Calculations on Sc2MgZr5 [Amm2] with r²SCAN yield a mean Bader basin volume (Sc) of 14.5 Å³, a mean Bader basin volume (Mg) of 8.1 Å³ and a mean Bader basin volume (Zr) of 30.1 Å³.